| Compound | Space group | System | Functional | Remark | Calculated energy gap [eV] | measured |
|---|---|---|---|---|---|---|
| TeO2 | P212121 | - | SCAN | - | 3.21 | TeO2 (α, P41212): optical gap 3.75 eV |
| WMo3Se8 | Imm2 | - | optB88-vdW | - | 0.92 | - |
| ordered W0.5Mo0.5Se0.25Te1.75 | Pm | -1% (001) biaxial strain | rev-vdW-DF2 | - | 0.00 | - |
| aluminum tantalate | Cmmm | pressure: 9 GPa | HSE06 | - | 3.42 | - |
| CuGaSiO4 | I212121 | pressure: 3 GPa | r²SCAN | - | 0.75 | - |
| LaAgO3 | R-3c | R3c starting geometry | LAK | - | 0.00 | - |
| CoNiSi2 | P4mm | using the PtNiSi2 cell parameters | PBEsol | - | 0.00 | - |
| YGaN2 | P-4m2 | on the lattice of InGaN2 | LDA | - | 0.58 | - |
| MgFeO2 | R-3m | +1.6% (0001) biaxial strain | PBEsol | - | 0.00 | - |
| ordered In0.5Ga0.5Se | - | atomically thin sheet, biaxially strained in plane by +4.8% | WC | - | 0.79 | - |
| ordered W0.5Mo0.5S1.5Se0.5 | - | atomically thin sheet | PBE0@PBE | - | 2.87 | - |
| ordered CoZr0.5Ti0.5O3 | R3 | - | PBE | doubtful: the gap is so narrow that the bands may be crossed or inverted | 0.14 | - |
| TaRuIrCo | Pmmm | +2.4% uniaxial strain along [010] | vdW-DF-cx | - | 0.00 | - |
| Na2MgC2O6 | R-3 | - | PW91 | - | 4.53 | - |
| CO2 | P42/mnm | at 4.5 GPa | HSE03 | - | 1.68 | - |
| molybdenum dioxide | - | atomically thin sheet, biaxially strained in plane by +1% | HSE06 | - | 1.33 | - |